DFT results

1. bare Ru(0001) slab, HfCl4 adsorbed on a full inhibitor layer of benzenethiol (bound by PhSH → C6H5S* + ½ H2; 1.9 per nm²), less one molecule per cell,, 1.57 nm² cell: r2SCAN+rVV10 shortest distance from the molecule's Hf to the surface's Ru 2.53 Å, shortest distance from the molecule's Cl to the surface's Ru 2.48 Å, height of the precursor's Hf above the undisturbed layer's top heavy atom 0.1 Å, net Bader charge of the adsorbed molecule -0.45 e